| Crystal | Space group | Functional | Density [g/cm³] | Mean distance to the nearest neighbour [Å] | Lattice constant a [Å] | Lattice constant c [Å] | Mean distance from the Ge site to its 6 nearest neighbours [Å] |
|---|---|---|---|---|---|---|---|
| Li2CdGeBr6 | R3 | r2SCAN | 4.296 | 2.712 | 6.904 | 19.06 | 2.816 |